crystal	method	remark	Δ<sub>r</sub>H(298 K) [eV]
the reaction RuCl4(g) + 4 Al(CH3)3(g) → Ru(s) + 4 Al(CH3)2Cl(g) + 4 CH3(g)	ωB97M(2) with measured sublimation enthalpies	the same calculation in ωB97M-V missed its lab check	-0.47
reaction 3 MoO2F2(g) + 4 CH3CH2OH(g) → Mo(s) + 2 MoOF3(g) + 8 CO(g) + 12 H2(g)	ωB97M(2) with measured sublimation enthalpies	the same calculation in ωB97M-V missed its lab check	11.41